## L10 MnIr
DFT (r2SCAN) results
energy to give off solid Mn: 0.91 eV per Mn atom

## Mn4Rh2IrPt (I4/mmm)
DFT (r2SCAN) results
remark: the crystal is unstable
energy to give off solid Mn: 0.76 eV per Mn atom